1. Ag_Ni substitution at the Σ3 (112)[1-10] STGB in CsCl-type NiAl, solute coverage of 2.49 nm⁻²: r2SCAN + Landauer transport (remark: this method missed its lab check on pure metals' clean boundaries; may not be converged) specific resistance added to the clean boundary's 0.010 fΩ m², specific resistance 0.301 fΩ m², mean electron reflection probability 23.9 %, Landauer conductance per area 0.7967 ×10¹⁵ S/m²
2. Ta at the Σ5 (210)[001] symmetric tilt grain boundary in fcc Rh, sitting substitutionally on Rh positions, solute excess counted as 6.19 solute atoms per nm²: LAK + Landauer transport (remark: the same calculation in r2SCAN missed its lab check on pure metals' clean boundaries; may not be converged) specific resistance added to the clean boundary's 0.556 fΩ m², specific resistance 0.858 fΩ m², mean electron reflection probability 67.1 %, Landauer conductance per area 0.7818 ×10¹⁵ S/m²
3. Si substituting for Mo at the asymmetric 60° grain boundary (-9 3 4)/(-5 -1 20) in C11b MoSi2, lowest arrangement found, 3.32 antisite atoms per nm²: LAK + Landauer transport (remark: the same calculation in r2SCAN missed its lab check on pure metals' clean boundaries; includes any change in the boundary's own structure; a lower structure may exist; sensitive to the cell, as the crystal has few channels; may not be converged) specific resistance added to the clean boundary's 11.2 fΩ m²
4. Si at the Σ = 9 (221)[1-10] symmetric tilt grain boundary in bcc Mo, sitting substitutionally on Mo positions, solute excess counted as 3.36 solute atoms per nm²: r2SCAN + Landauer transport (remark: this method missed its lab check on pure metals' clean boundaries; may not be converged) specific resistance added to the clean boundary's 0.234 fΩ m², specific resistance 1.13 fΩ m², mean electron reflection probability 57.5 %, Landauer conductance per area 0.5094 ×10¹⁵ S/m²
5. Sc at the Σ7 [0001] symmetric tilt grain boundary with (21-30) boundary plane in hcp Ru, sitting substitutionally on Ru positions, solute excess counted as 3.28 solute atoms per nm²: PBEsol + Landauer transport (remark: the same calculation in r2SCAN missed its lab check on pure metals' clean boundaries; may not be converged) specific resistance added to the clean boundary's 0.233 fΩ m², specific resistance 0.812 fΩ m², mean electron reflection probability 54.2 %, Landauer conductance per area 0.6673 ×10¹⁵ S/m²
6. Mo at the Σ5 (310)[001] symmetric tilt grain boundary in fcc Cu, sitting substitutionally on Cu positions, solute excess counted as 4.95 solute atoms per nm²: PBEsol + Landauer transport (remark: the same calculation in r2SCAN missed its lab check on pure metals' clean boundaries; what a magnetic solute adds depends strongly on the functional; the functionals differ on the solute's moment; may not be converged; its magnetic state is unsure) specific resistance added to the clean boundary's 0.743 fΩ m², specific resistance 0.894 fΩ m², mean electron reflection probability 50.6 %, Landauer conductance per area 0.5663 ×10¹⁵ S/m²
7. Cu substituting for Al at the (211) twin boundary in θ-CuAl2, solute coverage of 2.71 nm⁻²: LAK + Landauer transport (remark: the same calculation in r2SCAN missed its lab check on pure metals' clean boundaries; may include another fault beside the boundary; may not be converged) specific resistance added to the clean boundary's 0.179 fΩ m², specific resistance 1.13 fΩ m², mean electron reflection probability 51.2 %, Landauer conductance per area 0.4548 ×10¹⁵ S/m²
8. Mg occupying Ti sites at the (011) twin plane in C54 TiSi$_{2}$, 3.53 solute atoms per nm², axes named a < b < c: PBEsol + Landauer transport (remark: the same calculation in r2SCAN missed its lab check on pure metals' clean boundaries; may not be converged) specific resistance added to the clean boundary's 1.54 fΩ m², specific resistance 2.32 fΩ m², mean electron reflection probability 58.7 %, Landauer conductance per area 0.2526 ×10¹⁵ S/m²
9. C at the Σ5 (310)[001] symmetric tilt grain boundary in fcc Ir, interstitial solute, N/A = 4.28 nm⁻²: LAK + Landauer transport (remark: the same calculation in r2SCAN missed its lab check on pure metals' clean boundaries; the functionals differ widely on the added resistance; may not be converged) specific resistance added to the clean boundary's 0.078 fΩ m², specific resistance 0.897 fΩ m², mean electron reflection probability 64.4 %, Landauer conductance per area 0.7175 ×10¹⁵ S/m²
10. Mo_Ru substitution at the Σ3 (112)[1-10] STGB in CsCl-type RuAl, solute coverage of 2.29 nm⁻²: LAK + Landauer transport (remark: the same calculation in r2SCAN missed its lab check on pure metals' clean boundaries; may not be converged) specific resistance added to the clean boundary's 0.319 fΩ m², specific resistance 1.02 fΩ m², mean electron reflection probability 58.1 %, Landauer conductance per area 0.5718 ×10¹⁵ S/m²
11. MnP-type NiSi (110) twin boundary with Co in place of Si, solute coverage of 1.47 nm⁻²: PBEsol + Landauer transport (remark: the same calculation in r2SCAN missed its lab check on pure metals' clean boundaries; the functionals differ widely on the added resistance; what a magnetic solute adds depends strongly on the functional; may not be converged) specific resistance added to the clean boundary's 0.26 fΩ m², specific resistance 1.41 fΩ m², mean electron reflection probability 46.6 %, Landauer conductance per area 0.3297 ×10¹⁵ S/m²
12. interstitial B at the Σ11 (113)[1-10] symmetric tilt grain boundary in fluorite CoSi2, solute coverage of 1.07 nm⁻²: r2SCAN + Landauer transport (remark: this method missed its lab check on pure metals' clean boundaries; may not be converged) specific resistance added to the clean boundary's 0.4 fΩ m², specific resistance 2.39 fΩ m², mean electron reflection probability 65.7 %, Landauer conductance per area 0.2750 ×10¹⁵ S/m²
13. interstitial N at the Σ11 (113)[1-10] symmetric tilt grain boundary in L12 Al3Sc, solute coverage of 0.9 nm⁻²: LAK + Landauer transport (remark: the same calculation in r2SCAN missed its lab check on pure metals' clean boundaries; may not be converged) specific resistance added to the clean boundary's 0.13 fΩ m², specific resistance 1.91 fΩ m², mean electron reflection probability 52.1 %, Landauer conductance per area 0.2733 ×10¹⁵ S/m²